First-principles data

Q: What does DFT-r2SCAN give for CaY2Cu6 intermetallic in P6/mmm, hexagonal?
A: The ħω_p (intraband, unscreened) is 4.53 eV, the lowest unscreened intraband plasma energy over electric-field directions is 4.14 eV, the lowest volume plasmon energy E_p is 12.08 eV, the plasmonic quality factor −ε_1/ε_2 at 633 nm is 1.2, the fraction of incident sunlight absorbed by an opaque specimen is 31 % and the VLT (10 nm film) is 43 %.

Q: What does DFT-r2SCAN give for CrFeIr2 intermetallic in P4/mmm, tetragonal?
A: The ħω_p (intraband, unscreened) is 4.29 eV, the lowest unscreened intraband plasma energy over electric-field directions is 3.86 eV, the plasmonic quality factor −ε_1/ε_2 at 633 nm is 0.00, the fraction of incident sunlight absorbed by an opaque specimen is 35 %, the VLT (10 nm film) is 9 % and the width of the hyperbolic frequency range is 0.00 eV.

Q: What does DFT-r2SCAN give for Y5Sn3 intermetallic in P63/mcm, hexagonal?
A: The ħω_p (intraband, unscreened) is 1.66 eV, the lowest volume plasmon energy E_p is 13.58 eV, the fraction of incident sunlight absorbed by an opaque specimen is 52 %, the VLT (10 nm film) is 27 %, the width of the hyperbolic frequency range is 0.00 eV and the average imaginary part of the interband relative permittivity (800–2500 nm) is 19.

Q: What does DFT-r2SCAN give for the barium palladium copper germanide Ba2Pd6CuGe in C2/m, monoclinic?
A: The ħω_p (intraband, unscreened) is 3.27 eV, the lowest unscreened intraband plasma energy over electric-field directions is 2.89 eV, the fraction of incident sunlight absorbed by an opaque specimen is 48 %, the VLT (10 nm film) is 24 %, the width of the hyperbolic frequency range is 0.00 eV and the average imaginary part of the interband relative permittivity (800–2500 nm) is 19.

Task: estimate the DFT-r2SCAN result for the yttrium platinum selenide Y5PtSe4 in I4/mmm, tetragonal.
Answer: ħω_p (intraband, unscreened) 3.69 eV, lowest unscreened intraband plasma energy over electric-field directions 2.77 eV, lowest volume plasmon energy E_p 15.43 eV, plasmonic quality factor −ε_1/ε_2 at 633 nm 0.25, fraction of incident sunlight absorbed by an opaque specimen 47 % and VLT (10 nm film) 64 %

Task: estimate the DFT-r2SCAN result for PdTeS in C2/m, monoclinic.
Answer: ħω_p (intraband, unscreened) 4.53 eV, lowest unscreened intraband plasma energy over electric-field directions 1.50 eV, lowest volume plasmon energy E_p 18.44 eV, plasmonic quality factor −ε_1/ε_2 at 633 nm 0.18, fraction of incident sunlight absorbed by an opaque specimen 39 % and VLT (10 nm film) 32 %

Q: What does DFT-r2SCAN give for Hf4SnC2Bi in P-6m2, hexagonal?
A: The ħω_p (intraband, unscreened) is 5.44 eV, the lowest unscreened intraband plasma energy over electric-field directions is 2.53 eV, the lowest volume plasmon energy E_p is 18.47 eV, the plasmonic quality factor −ε_1/ε_2 at 633 nm is 0.09, the fraction of incident sunlight absorbed by an opaque specimen is 41 % and the VLT (10 nm film) is 31 %.

Task: estimate the DFT-r2SCAN result for the lithium magnesium rhodium oxide Li2MgRhO4 in P2/m, monoclinic.
Answer: ħω_p (intraband, unscreened) 1.38 eV, lowest unscreened intraband plasma energy over electric-field directions 0.62 eV, lowest volume plasmon energy E_p 0.80 eV, extent of the optically clear region above the plasmon energy 0.79 eV, fraction of incident sunlight absorbed by an opaque specimen 80 % and VLT (10 nm film) 83 %